First-principles data

DFT (LDA) predicts that a sheet of CoCrCl6 (+2% uniaxial strain along a shortest lattice vector) has an EA of 5.48 eV.
PBE+D3 predicts that an ultrathin sheet of In2SSe (remark: doubtful) has an EA of 4.59 eV.
RPBE predicts that an ultrathin sheet of HfSSe (remark: doubtful) has an EA of 4.80 eV.
DFT (LDA) predicts that an ultrathin sheet of PSi has an EA of 4.23 eV.